First-principles data

formula & symmetry & system & method & remark & result & experiment \\
\hline
copper & - & (111)-cut slab, thickness ≈ 8 Å, Al substituted for the outermost Cu & PBE & - & work function 3.99 eV & - \\
Nb$_3$AsP$_2$ & C2, #5 & Se dopant on a P site ($\mathrm{Se_{P}}$) (site 2 of 3), 1 of 12 replaced & PBEsol & - & computed gap between filled and empty levels 0.000 eV & - \\
Al$_2$AsPO$_8$ & P222, #16 & neutral O self-interstitial ($\mathrm{O_{i}}$), 24-atom supercell, referenced to the pure elements & PBE+D3(BJ) & - & formation energy 0.90 eV & - \\
In$_3$GaTe$_4$ & I422, #97 & - & PBEsol & doubtful: the cell and its end members may not have kept one structure & energy of mixing from InTe and GaTe in the I4/mcm structure 27.69 meV/atom & - \\
AgInSn(010) surface & Cm, #8 & 6.4 Å thin film & PBEsol & - & computed band gap 0.00 eV & - \\
Ge$_7$C & P3m1, #156 & Ga dopant on a Ge site ($\mathrm{Ga_{Ge}}$) (site 5 of 7), 14.3% Ga substitution & TPSS & - & density of states within about 0.4 eV of the Fermi level 0.200 states/eV per atom & - \\
Zr$_3$VN$_4$ & Cmmm, #65 & - & PBEsol & - & density of states within about 0.4 eV of the Fermi level 0.414 states/eV per atom; spin polarisation near the Fermi level 8.42 %; largest spin moment on one atom 0.896 μB & - \\
4H-gold(0001) surface & - & 12.0 Å thin film & RPBE & doubtful: it includes the strain energy of another functional's geometry & surface energy 0.36 J/m2 & Au (Fm-3m): mean surface energy = 1.4 J/m² (solid-vapor) \\
Ce1 Ga2 Pd2 & No. 129 & - & PBEsol & - & spin polarisation near the Fermi level 51.65 %; largest spin moment on one atom 0.478 μB & - \\
YCuAs2 & P4/nmm & (100) surface, 7.7 Å film & PBEsol & - & work function 4.03 eV & - \\
SiO2 & P6322 & - & PBE & - & computed widest gap near the Fermi level 5.449 eV; computed gap between filled and empty levels 5.449 eV & SiO2 (phase not stated): band gap = 9.0 eV (indirect) \\
GaAl$_5$As$_6$ & C2/m, #12 & - & GFN1-xTB (tight binding) & doubtful: it relaxed to a cell whose proportions differ from the given one's by over 8% & volume 17.2 Å³/atom & - \\